formula  symmetry  system  functional  result
PtNi2CuAl4  P4mm  (110) surface, 6.2 Å film  SG4  WF 4.73 eV
orthorhombic TiHf2N2O3  Amm2, #38  -  GGA-PBEsol  length of lattice vector a 10.40 Å; lattice constant b 3.930 Å; unit-cell parameter c 10.19 Å
MnCuGa  -  (11-20) film, about 8 Å thick, with Ni for the outermost Cu  GGA-PBEsol  electronic DOS in a window of about ±0.2 eV centered on the Fermi energy 0.706 states/eV per atom; spin polarisation of the electronic states near the Fermi level -39.58 %; largest on-site spin moment 3.433 μB
C1b SnPtMn  -  -  GGA-PBEsol  electronic DOS in a window of about ±0.4 eV centered on the Fermi energy 0.595 states/eV per atom; spin polarisation of the electronic states near the Fermi level -13.67 %; isotropic shear modulus μ (Hill approximation) 29.65 GPa; isotropic Young's modulus in the Voigt–Reuss–Hill (VRH) scheme 82.11 GPa; elastic constant C11 150.8 GPa; elastic constant C12 103.0 GPa
CeC2  -  (110) film, about 10 Å thick, with Sr for the outermost Ce  GGA-PBEsol  electronic DOS in a window of about ±0.2 eV centered on the Fermi energy 0.977 states/eV per atom; spin polarisation of the electronic states near the Fermi level 34.26 %; largest on-site spin moment 0.279 μB
monoclinic PtSbAs  P2_1/c, #14  (001) face, 9.4 Å thick film  BEEF-vdW  theoretical VBM–CBM gap 0.00 eV
trigonal Cd2RaP2  P-3m1, #164  -  GGA-PBEsol  theoretical direct gap Eg,dir 0.549 eV
SrZn2Al5  Immm  (010) surface, 11.0 Å film  r2SCAN meta-GGA  E_surf 0.90 J m-2
monoclinic GaSiGe2C3N  Pm, #6  -  r2SCAN meta-GGA  hole effective mass (harmonic mean over directions) 0.545 m₀; isotropic shear modulus μ (Hill approximation) 157.5 GPa; isotropic Young's modulus in the Voigt–Reuss–Hill (VRH) scheme 374.0 GPa; enthalpy of mixing ΔH_mix from the Pm end members GaSi3C3N and GaGe3C3N 18.32 meV/atom; polycrystalline Poisson's ratio ν (Hill average) 0.187; empirically predicted hardness HV 23.78 GPa
trigonal Al3Cu2RhZr3  P31m, #157  neutral boron interstitial, pure-element reservoirs, 27-atom supercell  r2SCAN+D3(BJ)-ATM  formation energy E_f 0.65 eV
orthorhombic In5Ag  Cmmm, #65  -  r2SCAN+D3(BJ)  theoretical VBM–CBM gap 0.00 eV
Ti2Ir  I4/mmm  neutral Ir-on-Ti antisite, 27-atom cell, Ir-rich  r2SCAN meta-GGA  formation energy E_f -0.79 eV
tetragonal NiMg7O8  P4/mmm, #123  neutral magnesium vacancy defect (site 1 of 4), 32-atom simulation cell  HLE17  total magnetization of the cell 1.997 μB; largest on-site spin moment 1.200 μB
orthorhombic In5Au3Sb  Imm2, #44  (010) face, 7.0 Å thick film  BEEF-vdW  electronic DOS in a window of about ±0.2 eV centered on the Fermi energy 0.458 states/eV per atom
Al2Zn2Sr  -  (100)-oriented film, thickness: approx. 8 Å, indexing: ordered cell, substitution: Ga for outermost Al  GGA-PBEsol  WF 3.62 eV
La4Ga3Sn  Pmm2  -  HSE06 hybrid DFT  electronic DOS in a window of about ±0.4 eV centered on the Fermi energy 0.706 states/eV per atom